Computed values

formula, space group, case, theory, remark, substitutional energy [eV]
stannite Cu₂HgSnSe₄, I4̄2m, "magnesium substituting for copper, 1 of 8 replaced", MACE-MPA-0 (machine-learned potential), -, -1.6
trigonal Si2 Ta1, P3₂12, "iron substituting for tantalum, 1 of 9 replaced", PBEsol, -, 1.6
tetragonal Mo5 Nb2 Ti1, I4/mmm, "hafnium substituting for titanium, 1 of 4 replaced", HSE06, -, 0.4
IrCo2Ni, P4/mmm, "Rh substituting for Co, 1 in 16", PBEsol, -, 0.1
tetragonal Fe1 Mn1 P2 Zr1, I4̄m2, "scandium substituting for zirconium, 1 of 5 replaced", r²SCAN, -, -0.3
monoclinic Ba₂BiTaO₆, -, "arsenic substituting for bismuth, 1 of 4 replaced", LDA, doubtful: it includes the strain energy of another functional's geometry, 0.7
Ca2Pd4AlGe3, P-4m2, "In substituting for Al, 1 in 4", PET-OMAD-S (machine-learned potential), -, 0.6
hexagonal Nb1 Se2, P6₃/mmc, "germanium substituting for niobium (site 1 of 2), 1 of 12 replaced", HSE06+D3(BJ), doubtful: it includes the strain energy of another functional's geometry, 3.2